DFT results

crystal & space group & case & method & remark & ²³Na isotropic hyperfine coupling constant [MHz] & b(²³Na) [A∥ = a + 2b] [MHz] \\
\hline
wurtzite AlN & #186 & sodium-on-aluminum substitution, charge +2, spin 1, about C3v symmetry, nucleus: Na with 4 N at 2.21 to 2.28 Å, part of the defect, 2.21 Å from the atom with the most spin & HSE & the ground state is unsure; may be spin-contaminated; the isotropic part lacks core polarization & 66.0 & -10.7 \\